First-principles data

| formula | symmetry | case | functional | remark | result |
|---|---|---|---|---|---|
| Sm2O2Se | P-3m1 | electrons | r²SCAN + spin-orbit coupling | - | thermopower at 900 K for a doping level of 1e+18 cm⁻³ -637 μV K⁻¹; thermopower at 900 K for a doping level of 1e+19 cm⁻³ -439 μV K⁻¹; thermopower at 900 K for a doping level of 1e+20 cm⁻³ -247 μV K⁻¹; thermopower at 900 K for a doping level of 1e+21 cm⁻³ -94 μV K⁻¹ |
| ScPtIn | P-62m | - | r2SCAN | - | average on-site force constant of Sc 80 N/m; average on-site force constant of Pt 116 N/m; average on-site force constant of In 136 N/m |
| Ru2SbAs3 | Pm | - | r2SCAN | signs depend on the cell's orientation | piezoelectric constant e31 0.07 C m⁻²; piezoelectric constant e32 -0.10 C m⁻²; piezoelectric constant e33 -0.18 C m⁻²; piezoelectric constant e35 -0.01 C m⁻² |
| Y2Cu(SO4)2(TeO3)2 | P-1 | - | r2SCAN | - | average vibrational frequency of the yttrium atoms 177 1/cm; average vibrational frequency of the copper atoms 206 1/cm; average vibrational frequency of the tellurium atoms 185 1/cm; average vibrational frequency of the sulfur atoms 684 1/cm; average vibrational frequency of the oxygen atoms 476 1/cm |
| cubic Al2PdLi | Fm-3m, cubic | - | r2SCAN | - | vibrational free energy at 50 K 48 meV/atom; vibrational free energy at 100 K 46 meV/atom; vibrational free energy at 200 K 34 meV/atom; vibrational free energy at 298 K 14 meV/atom; vibrational free energy at 600 K -90 meV/atom; vibrational free energy at 1000 K -285 meV/atom |
| tetragonal CuRbC2 | P42/mmc, tetragonal | hole carriers | HSE06 + spin-orbit coupling | - | thermopower at 900 K for a doping level of 1e+18 cm⁻³ 842 μV K⁻¹; thermopower at 900 K for a doping level of 1e+19 cm⁻³ 644 μV K⁻¹; thermopower at 900 K for a doping level of 1e+20 cm⁻³ 446 μV K⁻¹; thermopower at 900 K for a doping level of 1e+21 cm⁻³ 246 μV K⁻¹ |
| orthorhombic AlScBa2S5 | Cmc21, orthorhombic | - | r²SCAN+rVV10 | - | Ba root mean square displacement (1D RMSD) at 298 K 0.102 Å; Sc root mean square displacement (1D RMSD) at 298 K 0.093 Å; Al root mean square displacement (1D RMSD) at 298 K 0.098 Å; S root mean square displacement (1D RMSD) at 298 K 0.100 Å |
| monoclinic HfMg2O4 | C2/m, monoclinic | at 600 K | r2SCAN | - | lattice thermal conductivity κL 6.2 W/(m·K); κL (isotopically pure) 6.2 W/(m·K); lattice thermal conductivity at a crystallite size of 100 nm 4.0 W/(m·K); lattice contribution to the thermal diffusivity 2.1 mm²/s; CV/V 2.99 MJ/(m³ K); specific-heat-weighted anharmonic phonon linewidth in percent of frequency 4.6 |
| monoclinic MoOF3 (molybdenum oxytrifluoride) | Cm, monoclinic | - | r²SCAN+U+rVV10 and HSE06 | - | ion-clamped dielectric constant 4.31; lattice contribution to the static dielectric constant 9.44; refractive index 2.08; birefringence 0.784; normal-incidence reflectance below the band gap 0.122; electronic polarizability volume 7.76 Å³ per formula unit |
| BaYInO4 | P21/c | at 600 K | r2SCAN | - | a-axis κph within one 100 nm crystallite 1.7 W/(m·K); grain-interior phonon thermal conductivity parallel to b at 100 nm grain size 1.6 W/(m·K); lattice contribution to the thermal conductivity along c within one grain of size 100 nm 1.7 W/(m·K) |
| triclinic ordered Hf0.5Zr0.5O2 | P-1, triclinic | electron transport | PBEsol on HSE06 bands | - | DOS effective mass including valley degeneracy at room temperature 2.0 m_0; effective DOS N_eff (T = 300 K) 7.2 ×10¹⁹ per cm³; modeled Seebeck coefficient at a carrier concentration of 1 × 10¹⁸ cm⁻³ and 300 K -520 μV K⁻¹; PF_max (model, 300 K) 5.3 μW/(cm K²); ion-clamped dielectric constant 4.40; low-frequency dielectric constant ε(0) 19.7 |
| triclinic NbGd3O7 | P-1, triclinic | at 300 K | r2SCAN | - | phonon frequency below which 50% of the heat is carried for a grain size of 100 nm 61 1/cm; phonon frequency below which 90% of the heat is carried for a grain size of 100 nm 332 1/cm |
| Na2CdSnS4 | I-4 | holes | HSE06 + spin-orbit coupling | - | maximum PF/τ at room temperature 6.8 ×10¹⁰ W/(m K² s); maximum PF/τ at 600 K 14 ×10¹⁰ W/(m K² s); maximum PF/τ at 900 K 19 ×10¹⁰ W/(m K² s) |
| orthorhombic PdLi2O2 | Immm, orthorhombic | at 600 K | r2SCAN | - | phonon frequency at which cumulative κ_lat reaches 50% of the total 94 1/cm; phonon frequency at which cumulative κ_lat reaches 90% of the total 236 1/cm |
| hexagonal ZrBr3 (zirconium tribromide) | P63/mcm, hexagonal | - | r²SCAN+rVV10 | - | percentage change in lattice constant a for a volume change of 1% 0.46; per cent change in c-axis length for a unit-cell volume change of 1 per cent 0.09 |
| Nb2Se | C2/m | at 600 K | r2SCAN | - | median phonon MFP for thermal transport 13 nm; median vg of heat-carrying phonons 2.6 km/s; median τ of heat-carrying phonons 5.3 ps |